RuNiGe2 (space group P21) / DFT (PBE) / N(EF): 0.150 states/eV per atom
tetragonal LaYSi(100) surface (space group I4/mmm), thickness t = 8.9 Å / DFT (PBEsol) / surface energy γ: 1.0 J/m²
BN (boron nitride), 2D slab / DFT (PBE) / electron affinity (EA): 1.2 eV
orthorhombic HfSiO4 (hafnium(IV) silicate) (space group Cmmm), (010) surface, thickness t = 9.8 Å / DFT (PBE) / ionization potential: 7.0 eV
In3P2As (space group P3m1) / r2SCAN meta-GGA / calculated bandgap energy: 0.6 eV
rhombohedral AgInSSe(11-20) surface (space group R3m), thickness t = 3.8 Å / DFT (PBEsol) / ionization potential: 6.1 eV
orthorhombic plumbous fluoride(010) surface, thickness t = 5.8 Å / r2SCAN meta-GGA / surface energy γ: 0.4 J/m²
β-moly disilicide (space group P6222), In at the Si position (In_Si), 1 out of 18 / DFT (PBEsol) / unit-cell edge length a: 4.624 Å / unit cell dimension c: 6.584 Å / average bond length at the dopant site (10 nearest neighbors): 2.698 Å / volume change per atom: 2.506 %
trigonal ZrVN2 (space group P-3m1), neutral C in an interstitial position (C_i), -4.5% biaxial strain in the (0001) plane of the ordered structure, 36-atom supercell, referenced to the pure elements / DFT-LDA (remark: doubtful: it includes the strain energy of another functional's geometry) / E_f: 4.2 eV
rhombohedral NiSnAs2 (space group R3m) / DFT-LDA (remark: doubtful: it includes the strain energy of another functional's geometry) / enthalpy of formation: 0.1 eV per atom
monoclinic GaB2N2As(010) surface (space group Cm), thickness t = 4.5 Å / PBE+D3(BJ) (remark: doubtful: it includes the strain energy of another functional's geometry) / surface energy γ: 1.0 J/m²
hexagonal diamond elemental silicon (space group P63/mmc), Ga at a substitutional site (Ga_Si), with 6.25% gallium / DFT (PBEsol) (remark: doubtful) / average bond length at the dopant site (4 nearest neighbors): 2.405 Å / volume change per atom: 0.956 %
Lu2TaNbO8 (space group P2), neutral Lu vacancy (site 1 of 2), 24-atom cell / HSE06 hybrid DFT / calculated maximum gap around the Fermi energy: 2.564 eV / calculated E_gap (HOMO-LUMO): 1.632 eV / net μ_spin per cell: 3 Bohr magnetons / maximum atom-resolved spin moment: 0.548 Bohr magnetons
rhombohedral SnGeSeTe (space group R3m) / DFT (PBEsol) / calculated bandgap energy: 0.2 eV
Hf3W3C5 (space group Cm), neutral W-on-Hf antisite (site 2 of 2), 33-atom cell / r2SCAN meta-GGA / average DOS within approximately ±0.4 eV of the Fermi level: 0.347 states/eV per atom
triclinic ordered Ge0.5Si4.5C (space group P1) / r²SCAN+SOC / average DOS within approximately ±0.4 eV of the Fermi level: 0.088 states/eV per atom
RuO2 (space group P42/mnm), Bi substituting for Ru, 12.5% Bi / rev-vdW-DF2 / average DOS within approximately ±0.4 eV of the Fermi level: 0.642 states/eV per atom
HfO2 (space group P42/nmc), (101) surface, 8.8 Å film / DFT (PBE) / ionization potential: 6.8 eV
rhombohedral InGaPAs(11-20) surface (space group R3m), thickness t = 6.2 Å / DFT-LDA / calculated lowest direct band-gap energy E_dir: 0.796 eV
antifluorite dimagnesium plumbide(111) surface, thickness t = 12.0 Å / MACE-MPA-0 (machine-learned potential) / surface energy γ: 0.4 J/m²
cubic LiF (lithium fluoride) (space group Fm-3m), (001) surface, thickness t = 13.7 Å / MS2 (remark: doubtful: it includes the strain energy of another functional's geometry) / surface energy γ: 0.3 J/m² [measured: LiF (Fm-3m): surface energy 0.34 J/m² (single crystal, solid-vapour)]
rhombohedral CSi3(11-20) surface (space group R3m), thickness t = 5.1 Å / DFT (PBEsol) / E_vac − EF: 4.9 eV
Mg6SiGe2 (space group Immm) / HSE06 hybrid DFT / calculated lowest direct band-gap energy E_dir: 0.889 eV
tetragonal ordered Hf0.25Zr0.75O2 (space group I-42m), N at the O position (N_O) (next to 1 Hf and 1 Zr), 1 out of 16 / HSE06@PBE / calculated maximum gap around the Fermi energy: 3.103 eV / calculated E_gap (HOMO-LUMO): 1.606 eV / maximum atom-resolved spin moment: 0.231 Bohr magnetons